Computed values

We ran r2SCAN+rVV10 on rearranged bare C54-TiSi2(001) carrying 5.1 adsorbed Br per nm² (1.57 nm² cell) (remark: a rebuilt layer, which a real surface needn't reach) and found that its initial-state mean Bader charge of the surface titanium atoms that go on to bond 1 added Br is 1.25 e, its mean atoms-in-molecules (AIM) Bader charge after the modification for surface Ti having 1 added Br in its coordination shell is 1.40 e, its average length of intact back bonds to Si and Ti before modification, for surface Ti that bonds to 1 added Br is 2.634 Å and its average intact back-bond distance to Si and Ti on the modified surface, for surface Ti coordinated by 1 added Br is 2.755 Å.
We ran r2SCAN+rVV10 on TiO2-ended tetragonal SrTiO3(001) after HF adsorption at 2.5 per nm² on the bare surface (1.21 nm² cell) (remark: a rebuilt layer, which a real surface needn't reach) and found that its initial-state mean Bader charge of the surface strontium atoms that go on to bond 1 added F is 1.62 e, its mean atoms-in-molecules (AIM) Bader charge after the modification for surface Sr having 1 added F in its coordination shell is 1.63 e, its ⟨d(Sr–O)⟩ of the intact back bonds before modification for surface Sr bonded to 1 of the added F atoms is 2.691 Å and its average backbond length to O after the modification for surface Sr bound to 1 of the added F (intact backbonds only) is 2.738 Å.
When initially bare bixbyite Y2O3(111), after replacing 3.1 O per nm² by 2 Br each (1.94 nm² cell) is calculated with r2SCAN+rVV10 (remark: a rebuilt layer, which a real surface needn't reach), the initial-state mean Bader charge of the surface yttrium atoms that go on to bond 2 added Br is 2.19 e, the mean atoms-in-molecules (AIM) Bader charge after the modification for surface Y having 2 added Br in its coordination shell is 2.16 e, the ⟨d(Y–O)⟩ of the intact back bonds before modification for surface Y bonded to 2 of the added Br atoms is 2.269 Å and the average backbond length to O after the modification for surface Y bound to 2 of the added Br (intact backbonds only) is 2.248 Å.
When 4H-SiC(11-20), clean before adsorbing 11.2 F nm⁻² (1.07 nm² cell) is calculated with r2SCAN+rVV10 (remark: a rebuilt layer, which a real surface needn't reach), the average Bader atomic charge before the modification, for lifted surface Si bonded to 3 of the added F is 2.76 e and the post-modification mean Bader charge, lifted surface Si bonded to 3 added F is 3.28 e.